DFT results

Crystal, System, Functional, Remark, Result
electron-induced heterolytic cleavage SnH₂(SiH₃) → SnH(SiH₃)⁺ + H⁻ with isomerization of the cation in the gas phase, -, B2GP-PLYP-D3(BJ)//ωB97X-D3(BJ), not checked against measurements, thermochemical reaction threshold ΔE(0 K) 8.84 eV
bare W(110) slab, "HfCl4 adsorbed on a full inhibitor layer of benzaldehyde (bound by benzaldehyde → C7H5O* + ½ H2; 2.0 per nm²), less one molecule per cell,, in-plane cell area 1.48 nm², pressure of the gas 10 Pa", transition-state theory on rev-vdW-DF2//r²SCAN+rVV10, not checked against measurements; with estimated vibrations, "log10(θ) at adsorption-desorption equilibrium for the intact molecule, 250 °C, reactions ignored 0.0"